Simulation summary

1. bare RuAl (110) substrate, surface Ru atom (bonded to 6 Al and 4 Ru, and to O of the adsorbate; level with the adsorbate-free surface's top heavy atom; one of 4 alike) beside reacted O3 (split into 3 × O (on Al and Ru)), at a coverage of 1.00/nm²: PBEsol ΔSCF on r2SCAN+rVV10 geometries (remark: its lab check passed, but had no case like this; other products may be lower) Ru 3d5/2 chemical shift referenced to the substrate's own Ru 3d5/2 line 0.31 eV